Calculated properties

HISS predicts that Ti2Ge in I4/mcm has a D(E) averaged from about 0.4 eV below to about 0.4 eV above E_F of 0.341 states/eV per atom. hybrid DFT (HSE06) gives Cd substituting for Tl in TlSn2Br5 in Fmmm (1 in 4) a computed maximum gap around the Fermi energy of 1.385 eV, a computed HOMO-LUMO energy gap ΔE_HL of 1.039 eV, a net spin magnetization integrated over the cell of 1 μB and a max. atomic spin moment m_s of 0.441 μB. DFT (r2SCAN) gives Co2Sb3 in R-3c (remark: doubtful: the average over energy may be far from the value at the Fermi level itself, and can even change the other way) a D(E) averaged from about 0.4 eV below to about 0.4 eV above E_F of 0.650 states/eV per atom. DFT (PBEsol) predicts that HfV3In2C2 in P3m1 has a bulk modulus of 150 GPa. hybrid DFT (HSE06) predicts that Pd5Ag3 in Fmmm has a computed bandgap energy of 0.00 eV. DFT (PBEsol) gives the neutral C interstitial in CaRu2P2 in I4/mmm (simulation box of 25 atoms) a D(E) averaged from about 0.4 eV below to about 0.4 eV above E_F of 0.349 states/eV per atom. r2SCAN+D3(BJ) predicts that Ru at the Ga position (site 2 of 2) in gamma-gallium(II) selenide (1 out of 14) has a ΔE_sub of 2.95 eV. hybrid DFT (HSE06) gives TiTa2NbC4(100) surface in I-4m2 (11.0 Å slab) a computed bandgap energy of 0.00 eV. SevenNet-l3i5 (machine-learned potential) predicts that ordered LaIn0.5Ga0.5O3 in P21/c has a bulk modulus of 150 GPa. DD-PBE0 gives neutral Tl on the Na site in Fr2NaTlCl6 in Fm-3m (simulation box of 40 atoms) a computed HOMO-LUMO energy gap ΔE_HL of 3.577 eV. PET-OMat-S (machine-learned potential) gives a neutral Si vacancy in Mn2FeSi in I4/mmm (32-atom cell, from the pure elements) an E_form of 3.87 eV. DFT (r2SCAN) gives the neutral As vacancy (site 1 of 3) in ordered In1.5Ga1.5NAs2 in Cm (36-atom supercell, elemental reference states) an E_form of 2.42 eV. optB86b-vdW predicts that VCr2AlB4 in Pmmm has a D(E) averaged from about 0.4 eV below to about 0.4 eV above E_F of 0.397 states/eV per atom. hybrid DFT (HSE06) predicts that neutral Cu on the Si site in Ba2CuGeSi2 in Fmmm (24-atom supercell, elemental reference states) (remark: doubtful: it includes the strain energy of another functional's geometry) has an E_form of 1.45 eV. DFT (r2SCAN) predicts that a neutral Li interstitial in Ge2Si3 in I41 (40-atom cell, Ge-rich) has an E_form of 0.39 eV. DFT (PBEsol) gives the neutral O interstitial in TaSn3SSe7 in Pm (24-atom supercell, elemental reference states) (remark: doubtful: it includes the strain energy of another functional's geometry) an E_form of -1.24 eV. DFT (PBEsol) predicts that the (010) surface of La2ScInO6 in P21/c (8.5 Å film) has an ionisation energy of 5.66 eV. hybrid DFT (HSE06) gives the neutral Zr vacancy (site 2 of 3) in Zr5C3Sn2 in P-1 (30-atom supercell, elemental reference states) (remark: doubtful: it includes the strain energy of another functional's geometry) an E_form of 4.90 eV. PET-OMAD-S (machine-learned potential) predicts that Nb2W2Mo in Fmm2 has a mean atomic volume of 16.3 Å^3/atom. PBEsol+DMFT gives YCoRuGe2(100) surface in I-4m2 (8.1 Å slab) a long-time d-shell moment in the paramagnet (maximum over sites) of 0.400 μB, a maximum short-time (τ = 0) d-shell moment of 1.475 μB and a m*/m_band of 1.309. PBEsol+DMFT gives As at the O position in zircon-type yttrium vanadate (1 out of 24) a long-time d-shell moment in the paramagnet (maximum over sites) of 0.276 μB and a maximum short-time (τ = 0) d-shell moment of 1.567 μB. hybrid DFT (HSE06) gives Sc4AuGa3 in P4/mmm (remark: doubtful: it includes the strain energy of another functional's geometry) a heat of formation of -0.69 eV atom⁻¹. SevenNet-l3i5 (machine-learned potential) gives the neutral Sr vacancy in SrTe2 in Pnma (supercell of 24 atoms, under strontium-rich conditions) an E_form of 3.74 eV. DFT (r2SCAN) predicts that a (100) slab of MgNi2Si2 (roughly 11 angstroms thick, using the ordered phase's crystallographic axes, outermost magnesium atoms replaced by indium) has a WF of 4.76 eV. MACE-MPA-0 (machine-learned potential) gives a neutral V-on-Hf antisite in HfV2Ga4 in I4/mmm (28-atom cell, from the pure elements) an E_form of 1.36 eV. DFT-LDA predicts that CrMn2Co(110) surface in P4/mmm (8.1 Å slab) (remark: doubtful) has a WF of 5.17 eV. DFT (PBEsol) predicts that Al11RhO18 in P1 (middle dopant pair) (remark: doubtful: the cells may differ in a second way, such as a distortion that only some of them made, so their differences needn't come from the stated change) has a defect pairing energy (negative when pairing is favourable) of 1.393 eV. DFT (r2SCAN) predicts that Zr5NbB4C in C2/m has a heat of formation of -0.59 eV atom⁻¹. optB88-vdW gives a neutral C interstitial in CoPtNi3Al3 in Pm (24-atom cell, from the pure elements) (remark: doubtful: it includes the strain energy of another functional's geometry) an E_form of 1.96 eV. HISS gives the neutral In vacancy (site 1 of 2) in ordered In0.6Ga0.4N in Imm2 (simulation box of 30 atoms) a computed maximum gap around the Fermi energy of 2.054 eV, a computed HOMO-LUMO energy gap ΔE_HL of 2.054 eV, a net spin magnetization integrated over the cell of 3 μB and a max. atomic spin moment m_s of 0.757 μB. hybrid DFT (HSE06) predicts that P at the B position (site 1 of 2) in Ta2CrB6 in P6/mmm (1 out of 24) has a ΔE_sub of 4.85 eV. MACE-MPA-0 (machine-learned potential) predicts that YCuSi(11-20) surface in P63/mmc (6.1 Å slab) has a surface energy σ of 1.51 J m-2.